{"compound": "Si(100)-(2×1):H with one H per dimer atom", "system": "etch step (*Si)2SiH2 → the surface without it + SiH2(g) (SiH2 leaving; once the site has reacted with 1 H2), 1.18 nm² cell", "method": "HSE06-D3(BJ)//r2SCAN+rVV10", "remark": "its k-points omit Γ, so the gap may be too wide", "theoretical electronic gap of the starting thin slab model, counting surface states [eV]": 2.18, "E_HOMO (slab, before reaction, vs. vacuum) [eV]": -5.53, "pre-reaction lowest unoccupied energy level of the slab with respect to vacuum [eV]": -3.35, "theoretical post-step slab gap (thin slab, incl. surface states, free of gaseous products) [eV]": 1.39, "vacuum-referenced energy of the slab's highest occupied state after reaction and desorption of any volatile product [eV]": -5.59, "lowest unoccupied energy level of the slab relative to vacuum after the reaction step and removal of any gaseous product [eV]": -4.20}